* Ca2GaAl2 (C2/m): PBEsol bulk elastic modulus 48 GPa